Simulation summary

1. InGaZnO$_{4}$ (P2/m), nearest-neighbor $\mathrm{Al_{Ga}}$–$\mathrm{V_{Zn}}$ pair, chemically ordered alloy: HSE06 (remark: Al_Ga–v_Zn can rearrange into a lower defect) pair binding energy for Fermi energy at mid-gap (energy cost of separating the pair) 0.06 eV, pair binding energy for Fermi energy at the conduction band edge (energy cost of separating the pair) 0.06 eV
2. Zn$_{4}$TeSe$_{3}$ (P$\bar{4}$3m), neutral point defect $\mathrm{V_{Zn}}$, Zn-rich: r2SCAN+rVV10 unrelaxed defect formation energy 3.44 eV
3. cubic ZnS, nearest-neighbor $\mathrm{Al_{Zn}}$–$\mathrm{V_{Zn}}$ pair: HSE06 (remark: the host may rearrange around Al_Zn–v_Zn(+1)) spin magnetic moment in the +1 charge state 0 Bohr magnetons
4. Nb$_{0.25}$Zr$_{0.75}$B$_{2}$ (P6/mmm), random solid solution: r²SCAN average Nb–B nearest-neighbor distance 2.51 Å, average Zr–B nearest-neighbor distance 2.53 Å